Simulation summary

In experiments on AuAl (phase not stated), the formation enthalpy is -18.5 kcal/mol (298 K). tetragonal AuAl (P4/nmm) was studied in r²SCAN+SOC, where its formation energy equals -0.41 eV/atom.